cubic intermetallic PtAl2 (Fm-3m, cubic), keeping the PtIn2 lattice by PET-OMat-S (machine-learned potential) → bulk modulus 27 GPa
CaCuGeSe3 (P-6) by PBE (remark: without LO-TO splitting) → highest zone-center phonon 252 cm-1